DFT results

interstitial O near the interface of amorphous SiO2 on amorphous InGaZnO4 (model 2), charge-dependent bonding (+1: 1 In + 1 O, -2: 3 In), 1.1 Å within a-SiO2 from interface 2; HSE06 (remark: one site in one model; a metastable level; the glass itself may hold the carrier; includes a wider rearrangement of the stack; the defect moves or rebonds away from this site; not converged with the cell's size; this method missed its lab check; includes rebonding); vertical charge transition level above the VBM of amorphous InGaZnO4 (charge -1 → -2): 3.10 eV; Franck-Condon relaxation energy in charge state -2 after the vertical transition from -1: 2.13 eV; mass-weighted distortion ΔQ (-1/-2): 8.9 amu^½ Å